r2SCAN meta-GGA run on Cu2Al2TeSe3 (space group C2), at T = 300 K finished: lattice thermal conductivity (κl) along [100] = 6.0 W/m-K, κph ∥ b = 5.4 W/m-K, c-axis phonon thermal conductivity kph = 5.7 W/m-K
r2SCAN meta-GGA run on ytterbium zinc phosphide YbZn2P2 (space group P-3m1) finished: ΔEf = -0.9 eV per atom